First-principles data

r2SCAN meta-GGA gives MoB$_{3}$ [R-3m] an E$_{f}$ of -0.3 eV atom⁻¹.
rev-vdW-DF2 gives NbSe3 [Cmcm] an E$_{f}$ of -0.7 eV atom⁻¹.
r2SCAN meta-GGA gives PtTi$_{3}$ [Pm-3n] an E$_{f}$ of -0.7 eV atom⁻¹.
r²SCAN+rVV10 gives AgGa2 [P4/mmm] an E$_{f}$ of 0.0 eV atom⁻¹.
r2SCAN meta-GGA gives NbNa$_{2}$RbO$_{4}$ [I-42m] an E$_{f}$ of -2.4 eV atom⁻¹.
HSE06 hybrid DFT gives AlScN$_{2}$ [Pna2$_{1}$] an E$_{f}$ of -1.6 eV atom⁻¹.
r2SCAN meta-GGA gives HfCa$_{6}$O$_{8}$ [Fm-3m] an E$_{f}$ of -3.4 eV atom⁻¹.
r2SCAN meta-GGA predicts that Sc2Au [Pnma] has an E$_{f}$ of -0.7 eV atom⁻¹.